Computed values

With DFT (LDA), we obtain for Rb2KF3 in C2/c (remark: doubtful: it includes the strain energy of another functional's geometry) a ΔE_mix vs. Fm-3m KF and Fm-3m RbF of 6.528 meV per atom.